Within ωB97M-V//ωB97X-D3(BJ), the gas-phase dissociative ionization e⁻ + BMe2(hfac) → BMe(hfac)⁺ + CH3 + 2 e⁻ (hfac: hexafluoroacetylacetonato) (remark: not checked against measurements) is found to have a thermodynamic energy threshold E_thr at 0 K of 9.25 eV.

the gas-phase dissociative electron attachment e⁻ + YEt2(NH2) → YEt(NH2)⁻ + C2H5 was studied in CCSD(T)//ωB97X-D3(BJ) (remark: not checked against measurements), where its thermodynamic energy threshold E_thr at 0 K equals 1.74 eV.

Within PBE0-D3(BJ)//ωB97X-D3(BJ), the gas-phase dissociative electron attachment e⁻ + LaH(tBu)2 → LaH(tBu)⁻ + tBu (remark: not checked against measurements) is found to have a thermodynamic energy threshold E_thr at 0 K of 1.69 eV.

the gas-phase dissociative ionization e⁻ + Nb(vinyl)Cl4 → NbCl4⁺ + C2H3 + 2 e⁻ was studied in CCSD(T)//ωB97X-D3(BJ) (remark: not checked against measurements; some of this molecule's thresholds have a large triples correction), where its thermodynamic energy threshold E_thr at 0 K equals 9.81 eV.

the gas-phase dissociative electron attachment e⁻ + NbF4(NHMe) → NbF4⁻ + NHMe was studied in CCSD(T)//ωB97X-D3(BJ) (remark: not checked against measurements), where its thermodynamic energy threshold E_thr at 0 K equals 1.70 eV.

the gas-phase dissociative ionization e⁻ + Ni(CO)3(NCMe) → Ni(CO)2(NCMe)⁺ (rearranged) + CO + 2 e⁻ (NCMe: acetonitrile) was studied in ωB97M-V//ωB97X-D3(BJ) (remark: not checked against measurements; far from the other functionals; the double hybrid and the other functionals disagree), where its thermodynamic energy threshold E_thr at 0 K equals 7.07 eV.

the gas-phase dissociative ionization e⁻ + Co(CO)2(NO)(SMe2) → Co(CO)2(SMe2)⁺ + NO + 2 e⁻ was studied in ωB97M-V//ωB97X-D3(BJ) (remark: not checked against measurements; spin-contaminated), where its thermodynamic energy threshold E_thr at 0 K equals 7.55 eV.

Within B2GP-PLYP-D3(BJ)//ωB97X-D3(BJ), the gas-phase ion-pair formation e⁻ + Mn(OH)(Me-amd) → Mn(OH)⁺ + Me-amd⁻ + e⁻ (Me-amd: N,N'-dimethylacetamidinato) (remark: not checked against measurements) is found to have a thermodynamic energy threshold E_thr at 0 K of 9.65 eV.